Computed values

Calculations on Ti_Cu at the (211) twin boundary in θ-CuAl2 (on a Cu site at a distance of 0.7 Å from the grain boundary plane, 1 solute atom per 0.74 nm² of boundary) with DFT (r2SCAN) (remark: not checked against measurements; a lower, rearranged form isn't counted) yield an energy of the segregated solute minus that of the solute on a substitutional site in bulk CuAl2 of -0.73 eV.